formula, symmetry, method, result
LaHfRh2, Cmcm, r2SCAN, bare conduction-electron plasma energy E_p 4.04 eV; lowest principal unscreened plasma frequency 2.24 eV; lowest plasmon frequency 12.00 eV; LSPR quality factor −ε′/ε″ (λ = 633 nm) 0.05; solar absorptance of an opaque sample 44 %; daylight transmittance of a 10 nm film 29 %
K4Au7Ge2, #166, r2SCAN, bare conduction-electron plasma energy E_p 2.60 eV; lowest principal unscreened plasma frequency 2.23 eV; lowest plasmon frequency 8.48 eV; solar absorptance of an opaque sample 55 %; daylight transmittance of a 10 nm film 32 %; width of the energy range where the principal components of Re ε differ in sign 0.00 eV
FeCo2NiN, P4/mmm, r2SCAN, bare conduction-electron plasma energy E_p 3.41 eV; lowest plasmon frequency 12.66 eV; solar absorptance of an opaque sample 45 %; daylight transmittance of a 10 nm film 25 %; width of the energy range where the principal components of Re ε differ in sign 0.00 eV; mean imaginary part of the interband dielectric function from 800 to 2500 nm 35
ZrTiSnC, #186, r2SCAN, bare conduction-electron plasma energy E_p 4.68 eV; lowest principal unscreened plasma frequency 3.35 eV; lowest plasmon frequency 16.11 eV; solar absorptance of an opaque sample 47 %; daylight transmittance of a 10 nm film 26 %; width of the energy range where the principal components of Re ε differ in sign 0.00 eV
Ag2Ga2Sn, P4/mbm, r2SCAN, bare conduction-electron plasma energy E_p 7.27 eV; lowest principal unscreened plasma frequency 6.34 eV; lowest plasmon frequency 11.84 eV; LSPR quality factor −ε′/ε″ (λ = 633 nm) 2.1; solar absorptance of an opaque sample 14 %; daylight transmittance of a 10 nm film 17 %
La2Al2Se, #166, r2SCAN+rVV10, bare conduction-electron plasma energy E_p 2.65 eV; lowest plasmon frequency 12.36 eV; LSPR quality factor −ε′/ε″ (λ = 633 nm) 0.17; solar absorptance of an opaque sample 51 %; daylight transmittance of a 10 nm film 39 %; width of the energy range where the principal components of Re ε differ in sign 0.00 eV
Dy2Rh3Si5, #15, r2SCAN, bare conduction-electron plasma energy E_p 2.33 eV; lowest principal unscreened plasma frequency 2.19 eV; lowest plasmon frequency 18.40 eV; solar absorptance of an opaque sample 49 %; daylight transmittance of a 10 nm film 30 %; width of the energy range where the principal components of Re ε differ in sign 0.00 eV
CaNi2In3, #63, r2SCAN, bare conduction-electron plasma energy E_p 4.09 eV; lowest principal unscreened plasma frequency 3.08 eV; lowest plasmon frequency 12.10 eV; LSPR quality factor −ε′/ε″ (λ = 633 nm) 0.02; solar absorptance of an opaque sample 42 %; daylight transmittance of a 10 nm film 27 %
HfZrSi, Fmmm, r2SCAN, bare conduction-electron plasma energy E_p 3.49 eV; lowest principal unscreened plasma frequency 2.74 eV; lowest plasmon frequency 18.33 eV; solar absorptance of an opaque sample 45 %; daylight transmittance of a 10 nm film 25 %; width of the energy range where the principal components of Re ε differ in sign 0.00 eV
ordered Zr3In0.25Al0.75, #123, r2SCAN, bare conduction-electron plasma energy E_p 3.39 eV; lowest principal unscreened plasma frequency 3.26 eV; lowest plasmon frequency 15.97 eV; solar absorptance of an opaque sample 38 %; daylight transmittance of a 10 nm film 19 %; width of the energy range where the principal components of Re ε differ in sign 0.00 eV
Y2Ni3PtAs4, #115, r2SCAN, bare conduction-electron plasma energy E_p 3.98 eV; lowest principal unscreened plasma frequency 3.41 eV; lowest plasmon frequency 17.75 eV; solar absorptance of an opaque sample 44 %; daylight transmittance of a 10 nm film 27 %; width of the energy range where the principal components of Re ε differ in sign 0.00 eV
Pd7ZnP2, #139, r2SCAN, bare conduction-electron plasma energy E_p 4.68 eV; lowest principal unscreened plasma frequency 4.46 eV; lowest plasmon frequency 16.42 eV; LSPR quality factor −ε′/ε″ (λ = 633 nm) 0.37; solar absorptance of an opaque sample 40 %; daylight transmittance of a 10 nm film 28 %
MgNbCo2, Fm-3m, r2SCAN, bare conduction-electron plasma energy E_p 3.82 eV; lowest plasmon frequency 15.31 eV; solar absorptance of an opaque sample 44 %; daylight transmittance of a 10 nm film 14 %; mean imaginary part of the interband dielectric function from 800 to 2500 nm 21
LaYRu2Sn2, #8, r2SCAN, bare conduction-electron plasma energy E_p 1.82 eV; lowest principal unscreened plasma frequency 1.52 eV; lowest plasmon frequency 13.69 eV; solar absorptance of an opaque sample 47 %; daylight transmittance of a 10 nm film 26 %; width of the energy range where the principal components of Re ε differ in sign 0.00 eV
WPd2Au, P4/mmm, r2SCAN, bare conduction-electron plasma energy E_p 6.39 eV; lowest principal unscreened plasma frequency 5.18 eV; LSPR quality factor −ε′/ε″ (λ = 633 nm) 0.35; solar absorptance of an opaque sample 35 %; daylight transmittance of a 10 nm film 24 %; width of the energy range where the principal components of Re ε differ in sign 0.00 eV
Mg6Rh5, #71, r2SCAN, bare conduction-electron plasma energy E_p 4.64 eV; lowest principal unscreened plasma frequency 3.94 eV; lowest plasmon frequency 6.98 eV; LSPR quality factor −ε′/ε″ (λ = 633 nm) 0.44; solar absorptance of an opaque sample 37 %; daylight transmittance of a 10 nm film 32 %